## two-atom system of uncharged F and In in free space, spin-polarized (unrestricted), lowest state found
scalar-relativistic r2SCAN results
net number of unpaired spins (0.2 Å apart): 2
net number of unpaired spins (0.25 Å apart): 2
net number of unpaired spins (0.3 Å apart): 2
net number of unpaired spins (0.35 Å apart): 2
net number of unpaired spins (0.4 Å apart): 2
net number of unpaired spins (0.45 Å apart): 2